First-principles data

1. orthorhombic CGe₂Si₂ (Imm2, No. 44): PET-OMat-S (machine-learned potential) volume 17.3 Å³/atom
2. rhombohedral Al₃RhZn₂ (R3̄m, No. 166), external pressure of 10 GPa: r²SCAN volume 14.2 Å³/atom
3. orthorhombic C₁₃H₆F₄O₄Se (P2₁2₁2₁, No. 19): HSE06+D3(BJ) volume 11.3 Å³/atom
4. tetragonal CoTa₂Zn (P4/mmm, No. 123): r²SCAN volume 14.8 Å³/atom
5. Nb4Au (Fmmm), -1.2% uniaxial strain along [001]: GGA-PBEsol volume 17.2 Å³/atom
6. monoclinic CoCr₆Nb₂NiTa₂ (P2/m, No. 10): GGA-PBEsol volume 13.1 Å³/atom
7. tetragonal AlMo₂Ti₃ (P4/mmm, No. 123), external pressure of 8 GPa: EAM (force field) (remark: doubtful: it relaxed to a cell whose proportions differ from the given one's by over 8%) volume 16.0 Å³/atom
8. Sr3MoO6 (C2/m), -1.5% uniaxial strain along [010]: PET-MAD-S 1.6 (machine-learned potential) volume 14.7 Å³/atom